1. surface reaction CH3C(C)CH2_ads → CH3CC_ads + CH2_ads on Al3Ta(110), Al termination: optB88-vdW//rev-vdW-DF2 (remark: not checked against measurements) reaction energy relative to isolated adsorbed species, without coadsorbate interactions 0.47 eV
2. CH3CC* → CH2CC* + H* on Co/Si-terminated CoSi(100): RPBE//rev-vdW-DF2 (remark: not checked against measurements) reaction energy relative to isolated adsorbed species, without coadsorbate interactions 0.86 eV
3. clean (110) facet of Mo, reaction Ru(C6H6)(chd) → C12H13Ru* + H* (by C-H scission; Ru(C6H6)(chd) = (benzene)(1,3-cyclohexadiene)ruthenium), 1.12 nm² cell: optB88-vdW//r²SCAN+rVV10 (remark: not checked against measurements) reaction energy to the adsorbed products relative to the separated reactants (annealed surface) -4.45 eV
4. unpassivated W(110) surface, reaction RuO4 → RuO3* + O* (dissociative adsorption), 1.13 nm² cell: rev-vdW-DF2//r²SCAN+rVV10 (remark: not checked against measurements; other bonds change too) overall reaction energy, from the separated reactants to the product -8.70 eV
5. organosilicate glass (SiCOH) with one methyl group to each Si (modelled as Si22C22O33H66), reaction Si-CH3 + H2O → Si-OH + CH4 of one molecule with one Si-CH3 bond, lowest found in a search over such bonds: rev-vdW-DF2 on r²SCAN+rVV10 geometries (remark: the same calculation in r2SCAN+rVV10 missed its lab check on reaction energies; the glass is a bond-switching model) energy change on reaction (starting from the free gas and the empty glass, by-product lost to the gas phase, negative if energetically favoured) -1.30 eV
6. Ru(0001) at a terrace loading of 8.9 F/nm², etch step *RuOF2 + *F → RuOF3(g) (the Ru is an adatom, and takes F from the terrace), 1.01 nm² cell: r²SCAN+rVV10 (remark: not checked against measurements) reaction energy to the adsorbed products, before desorption -0.55 eV
7. OBO* → BO* + O* on Ir(211): r²SCAN+rVV10//rev-vdW-DF2 (remark: not checked against measurements) reaction energy relative to isolated adsorbed species, without coadsorbate interactions 0.17 eV
8. SiH3F(a) → SiH2F(a) + H(a) on the Si-terminated (111) face of NiSi2: r²SCAN+rVV10//rev-vdW-DF2 (remark: not checked against measurements) reaction energy relative to isolated adsorbed species, without coadsorbate interactions -0.90 eV
9. hydrogenated amorphous silicon nitride (a-SiN:H, 20 at.% H, Si44N62H26 supercell), reaction Si-H + HF → Si-F + H2 of one molecule with one Si-H bond, at one 1.49 Å bond picked as typical, with the attacked Si bonded to 1 H and 3 N, and the leaving H to 1 Si: r²SCAN on r²SCAN+rVV10 geometries (remark: the same calculation in r2SCAN+rVV10 missed its lab check on reaction energies; the glass is a bond-switching model) energy change on reaction (starting from the free gas and the empty glass, by-product lost to the gas phase, negative if energetically favoured) -1.53 eV
10. fragmentation of surface-bound SiClN(C(CH3)(NCH3))(CH3) into SiCl and N,N'-dimethylacetamidinate (Me-amd) adsorbates on MnP-type RhSi(011) with silicon termination (lattice constants b < a < c), Me-amd: N,N'-dimethylacetamidinate: r²SCAN+rVV10//rev-vdW-DF2 (remark: not checked against measurements) reaction energy relative to isolated adsorbed species, without coadsorbate interactions 0.53 eV
11. monolayer MoS2, etch step F2(g) → 2 F (together on 1 S) (F2 breaking its F-F bond), 1.40 nm² cell: RPBE//r²SCAN+rVV10 (remark: not checked against measurements) reaction energy ΔE_r from the isolated reactants to the product -1.14 eV
12. reaction CH3C(CH2)CH2* → tmm* + H* on Si-terminated tetragonal MoSi2(112), tmm: trimethylenemethane: optB88-vdW//rev-vdW-DF2 (remark: not checked against measurements) reaction energy relative to isolated adsorbed species, without coadsorbate interactions -0.25 eV